{"formula": "α-aluminum oxide", "sg": "R-3c", "case": "hafnium at the aluminum position (Hf(Al)), charge 0, spin 1/2, about C3 symmetry, nucleus: Al with 6 O at 1.84 to 1.97 Å, 3.62 Å from the atom with the most spin, mean of 3 alike", "xc": "PBEsol on HSE06 geometries", "quadrupole coupling eQVzz/h of ²⁷Al [MHz]": 2.21, "net spin on the atom (in its Voronoi cell) [electrons]": 0.002}